Computed values

triclinic Ag3 F12 K5 (P-1) by r2SCAN → largest local moment 0.79 μB, saturation magnetisation μ_0M_s 0.00 T
triclinic Cl1 Eu1 O4 W1 (P-1) by r2SCAN (remark: the magnetic order is undecided) → largest local moment 5.99 μB, saturation magnetisation μ_0M_s 0.54 T, energetic preference for ferromagnetism over the lowest-lying alternative ordering 0.0 meV per magnetic atom